First-principles data

PdFe7 [R-3m, No. 166] by SevenNet-l3i5 (machine-learned potential) -> formation energy from the elements -0.07 eV atom⁻¹
VAgF6 [C2/m, No. 12], +1% [010] uniaxial strain by GGA-PBEsol (remark: doubtful) -> mean high-frequency relative permittivity 4.495, n_∞ (orientational average) 2.120
Ti2ScN3 [Immm, No. 71] by GGA-PBEsol (remark: without LO-TO splitting) -> highest-frequency Γ mode without LO–TO splitting 616 cm^-1
ordered Cs2S0.5Se0.5 [R-3m, No. 166] by GGA-PBEsol -> elastic constant C13 11.58 GPa, elastic constant C33 21.23 GPa, elastic constant C44 6.92 GPa, polycrystalline Poisson's ratio ν (Hill average) 0.327, polycrystalline longitudinal elastic wave velocity v_l 2.387 km/s, S-wave velocity of the polycrystalline material 1.210 km/s
AuLaSrSTe2 [Cmcm, No. 63] by BLYP -> calculated bandgap 0.84 eV
HfPdSi [C2/m] by r²SCAN -> S-wave velocity of the polycrystalline material 2.845 km/s, Debye characteristic temperature from elastic data 374.4 K
kesterite silver zinc tin sulfide, pressurized to 2 GPa by HSE -> calculated bandgap 1.72 eV
TiSn3S3Se5 [P3m1], +1.6% uniaxial strain along [1-100], other dimensions held by r2SCAN+D3(BJ) -> calculated bandgap 0.58 eV